Compound & Space group & Functional & Result \\
\hline
Co$_8$Pd & I4/mmm, tetragonal & DFT (r2SCAN) & real permittivity ε′ at 633 nm -9.9; imaginary part of the dielectric function at 633 nm 22 \\
Ta$_5$VMo$_6$ & Immm, orthorhombic & DFT (r2SCAN) & unscreened Drude plasma frequency ħω_p 7.50 eV; lowest bare plasma energy over all polarisations 7.08 eV; lowest plasmon energy 14.96 eV; localized surface plasmon resonance quality factor −ε$_1$/ε$_2$ at 633 nm 0.12; percentage of solar radiation absorbed by an opaque slab 33 %; VLT (10 nm film) 22 % \\
YbMnO$_4$ & I4$_1$/amd, tetragonal & r²SCAN+U & d$_{NN}$(Mn–O) 1.68 angstrom; d$_{NN}$(Yb–O) 2.27 angstrom \\
Yb(BH$_4$)$_2$ & Fddd, orthorhombic & r²SCAN shifted to the HSE06 gap+SOC & refractive index at 589 nm for light polarized along a 1.98; refractive index n$_b$ at 589 nm 2.13; refractive index for 589 nm light polarised parallel to the c-axis 1.99 \\